Computed values

Task: estimate the DFT-PBEsol result for the (100) facet of lithium thiophosphate (space group I-42m, tetragonal) (13.9 Å film).
Answer: CBM depth below vacuum 3.63 eV

Task: estimate the DFT (r2SCAN) result for the (001) facet of lautite (CuAsS) (10.9 Å film) (remark: doubtful: it includes the strain energy of another functional's geometry).
Answer: E_surf 1.04 J m-2